Computed values

With LDA, we obtain for ML α-In2Se3 (ε_biaxial = +1%, optimised from a polar initial guess, 4-coordinated metal side down and 6-coordinated side up) (remark: not checked against measurements) a lattice const. of 4.024 angstrom, a separation of the two outermost atomic planes of 6.65 angstrom, a height of the middle anion above the metals' mean of 0.434 Å, a perpendicular 2D polarization P⊥ (positive from bottom to top) of -11.06 pC/m, a ΔV (vacuum above minus vacuum below) of -1.249 V and a mean in-plane 2D stress (positive if tensile) of 0.96 N/m. Calculations on a 5-layer stack of WSe2 in AbA BcB AbA BaB AcA stacking (sites lettered from the bottom, anions in capitals) with rev-vdW-DF2 (remark: not checked against measurements) yield an in-plane lattice constant held at the single-layer value of 3.299 angstrom, an interlayer binding energy per unit area per interface of 22.63 meV/Å², an electrostatic potential of the top vacuum region relative to the bottom one of -53.2 mV and a perpendicular 2D polarization P⊥ (positive from bottom to top) of -0.471 pC/m. With rev-vdW-DF2, we obtain for a 5-layer stack of MoS2 in AbA BcB CaC AbA BaB stacking (sites lettered from the bottom, anions in capitals) (remark: not checked against measurements) an in-plane lattice constant held at the single-layer value of 3.163 angstrom, an interlayer binding energy per unit area per interface of 22.69 meV/Å², an electrostatic potential of the top vacuum region relative to the bottom one of -189.3 mV and a perpendicular 2D polarization P⊥ (positive from bottom to top) of -1.676 pC/m. Calculations on WS2 with 4 layers stacked AbA, CaC, AcA, CaC from the bottom up (bottom-up stacking notation, uppercase anions) with rev-vdW-DF2 (remark: not checked against measurements) yield an in-plane lattice constant held at the single-layer value of 3.170 angstrom, an interlayer binding energy per unit area per interface of 22.72 meV/Å², an electrostatic potential of the top vacuum region relative to the bottom one of 61.1 mV and a perpendicular 2D polarization P⊥ (positive from bottom to top) of 0.541 pC/m. Calculations on a bilayer of H-WSTe (S-W-Te from the bottom) on MoSe2 sliding from AbA BcB to AbA CaC stacking (sites lettered from the bottom, anions in capitals, strained to a common lattice) with r2SCAN+rVV10 (remark: not checked against measurements) yield a lattice const. of 3.326 angstrom, a biaxial strain ε applied to the MoSe2 layer of 0.72 %, a biaxial strain of the H-WSTe (S-W-Te from the bottom) layer of -0.72 %, a magnitude of the electrostatic potential step across a lone H-WSTe layer on this lattice of 1.475 V, a change in electrostatic potential difference across the slab (vacuum above minus vacuum below) of 129.1 mV and a switchable 2D sheet polarization (half the size of the change in dipole per area normal to the plane) of 0.571 pC/m. With r2SCAN+rVV10, we obtain for a bilayer of WSSe (Se-W-S from the bottom) on MoSSe (Se-Mo-S from the bottom) sliding from AbA BcB to AbA CaC stacking (atomic planes listed from the bottom, A/B/C for anions, layers strained to share one in-plane unit cell) (remark: not checked against measurements) a lattice const. of 3.236 angstrom, a biaxial strain of the MoSSe (Se-Mo-S from the bottom) layer of 0.02 %, a magnitude of the electrostatic potential step across a lone MoSSe layer on this lattice of 0.741 V, a biaxial strain of the WSSe (Se-W-S from the bottom) layer of -0.02 %, a magnitude of the electrostatic potential step across a lone WSSe layer on this lattice of 0.716 V and a change in electrostatic potential difference across the slab (vacuum above minus vacuum below) of 106.4 mV. Calculations on antiparallel bilayer SnS2 sliding from AbC AcB to AbC BaC stacking (4 GPa out-of-plane compression, bottom-to-top site notation, anions capitalized) with r2SCAN+rVV10 (remark: not checked against measurements) yield an in-plane lattice constant held at the single-layer value of 3.655 angstrom, a change in electrostatic potential difference across the slab (vacuum above minus vacuum below) of -82.8 mV, a switchable 2D sheet polarization (half the size of the change in dipole per area normal to the plane) of 0.367 pC/m, an interlayer slip barrier of 51.47 meV per unit cell, a sliding energy barrier per unit area of 4.448 meV/Å² and a maximum shear stress along the interlayer sliding path of 1054 MPa. Calculations on a 3-layer stack of WSi2N4 in AbBcBbA BaAcAaB AbBcBbA stacking (sites lettered from the bottom, anions in capitals) with rev-vdW-DF2 (remark: not checked against measurements) yield an in-plane lattice constant held at the single-layer value of 2.909 angstrom, an interlayer binding energy per unit area per interface of 26.15 meV/Å², an electrostatic potential of the top vacuum region relative to the bottom one of 0.0 mV and a perpendicular 2D polarization P⊥ (positive from bottom to top) of 0.000 pC/m.